Simulation summary

Crystal	System	Theory	Remark	Result
bare ruthenium(0001)	reaction AlEt3 → AlEt2* + Et* (AlEt3 = triethylaluminium) at a full inhibitor layer of butanethiol (bound by BuSH → C4H9S* + ½ H2; 5.7 per nm²), less one molecule per cell,, 1.57 nm² cell	r²SCAN+rVV10	-	d(Al–C) of the reacting pair at the TS 3.01 Å; d(Al–Ru) of the reacting pair at the TS 2.97 Å; d(C–Ru) of the reacting pair at the TS 2.31 Å
bare tungsten(110)	reaction Al(iBu)3 → Al(iBu)2* + iBu* (Al(iBu)3 = triisobutylaluminium) at a full inhibitor layer of aniline (bound by aniline → C6H6N* + ½ H2; 2.7 per nm²), 1.48 nm² cell	r²SCAN+rVV10	an unconfirmed saddle	d(Al–C) of the reacting pair at the TS 2.96 Å; d(Al–W) of the reacting pair at the TS 2.90 Å; d(C–W) of the reacting pair at the TS 2.37 Å